compound  symmetry  case  functional  remark  result  experimental value
Rb₃NbO₈  I4̄2m, no. 121  -  HSE06@PBE  -  calculated bandgap energy 5.13 eV  -
InAl₃O₆  Cm, no. 8  -  GGA-PBEsol  -  hole effective mass (harmonic mean over directions) 2.829 mₑ  -
Li2CrCoP2  P-4m2  -  SCAN  doubtful  magnetic moment 0.27 μB per atom  -
Ga₃AlAs₄  Pm, no. 6  ε_biax = +2% in the (001) plane, all other strains zero  GGA-PBEsol  -  average distance from each atom to its closest neighbor 2.489 Å; shortest As nearest-neighbour distance 2.485 Å; maximum first-shell As–neighbour separation r_max 2.502 Å  -
Hf₂WVO₈  C2/m, no. 12  (001) in-plane biaxial strain of -3%  GGA-PBEsol  -  magnetic moment 0.23 μB per atom  -
GeSnO3  Amm2  -  GGA-PBEsol  -  hole effective mass (harmonic mean over directions) 1.498 mₑ  -
Al4P3As  Cm  -  GGA-PBEsol  without LO-TO splitting  highest-frequency Γ mode without LO–TO splitting 430 cm-1  -
Ga4Al3N4P3  Cm  -  DFT-LDA  -  calculated minimum vertical band gap 0.315 eV  -
Ni₆AlBi  Pmm2, no. 25  -  GGA-PBE  -  formation energy from the elements -0.11 eV atom⁻¹  -
Y₂InGaO₆  P6̄m2, no. 187  -  GGA-PBEsol  -  average electron effective mass 0.37 mₑ  -
Ga₅AlP₂As₄  R3, no. 146  -  PET-OMAD-S+D3(BJ) (machine-learned potential)  without LO-TO splitting  highest-frequency Γ mode without LO–TO splitting 412 cm-1  -
YScN₂  P4/mmm, no. 123  -3% [100] uniaxial strain  PET-OMat-S (machine-learned potential)  without LO-TO splitting  highest-frequency Γ mode without LO–TO splitting 505 cm-1  -
Mg₄AlNbO₈  I4̄, no. 82  -  GGA-PBE  -  elastic constant C33 134.9 GPa; elastic constant C44 54.26 GPa  -
rock-salt LiCl  Fm-3m  +4.5% biaxial strain in the (110) plane  r2SCAN meta-GGA  -  E(ε) − E(0) 14.93 meV/atom; ⟨σ∥⟩ (tension positive) 2.962 GPa  -
TaNbO₅  C2/m, no. 12  C2/m-type order, 0% pairs of dissimilar atoms  GGA-PBE  -  formation energy from the elements -2.71 eV atom⁻¹  -
rock-salt RbF  Fm-3m  -  GW (G0W0 from PBE)  -  calculated bandgap energy 8.81 eV  band gap = 10.4 eV